{"compound": "FeCoPt2", "space_group": "Cm", "system": "(010) surface, 6.7 Å film", "method": "DFT (r2SCAN)", "D(E) averaged from about 0.2 eV below to about 0.2 eV above EF [states/eV per atom]": 0.613, "spin polarisation near the Fermi level [%]": -51.39, "largest atomic spin magnetic moment [Bohr magnetons]": 3.312}
{"compound": "RhCo3Ni2", "space_group": "P3m1", "system": "(11-20) surface, 5.1 Å film", "method": "DFT-PBEsol", "D(E) averaged from about 0.2 eV below to about 0.2 eV above EF [states/eV per atom]": 1.450, "spin polarisation near the Fermi level [%]": -66.10, "largest atomic spin magnetic moment [Bohr magnetons]": 1.990}
{"compound": "Sc3Zn4Al2", "space_group": "C2/m", "system": "(010) surface, 8.6 Å film", "method": "BEEF-vdW", "D(E) averaged from about 0.2 eV below to about 0.2 eV above EF [states/eV per atom]": 0.939}
{"compound": "(0 0 1)-oriented TaPt2 surface", "space_group": "Pnma", "system": "4.3 Å film", "method": "r²SCAN+D3(BJ)", "D(E) averaged from about 0.2 eV below to about 0.2 eV above EF [states/eV per atom]": 0.533}
{"compound": "(11-20)-oriented Hf2NbMoC4 surface", "space_group": "R3m", "system": "6.4 Å film", "method": "DFT (r2SCAN)", "D(E) averaged from about 0.2 eV below to about 0.2 eV above EF [states/eV per atom]": 0.407}
{"compound": "(1 0 0)-oriented Ir2Si surface", "space_group": "Pnma", "system": "13.1 Å film", "method": "DFT-PBEsol", "D(E) averaged from about 0.2 eV below to about 0.2 eV above EF [states/eV per atom]": 0.633}
{"compound": "V3Ru4Ni", "space_group": "I4/mmm", "system": "(100) surface, 8.4 Å film", "method": "BEEF-vdW", "D(E) averaged from about 0.2 eV below to about 0.2 eV above EF [states/eV per atom]": 1.152}
{"compound": "Ta2Au", "space_group": "Fmmm", "method": "MS-PBEl", "D(E) averaged from about 0.2 eV below to about 0.2 eV above EF [states/eV per atom]": 0.608, "mean carrier speed at the Fermi energy [10⁵ m/s]": 5.137}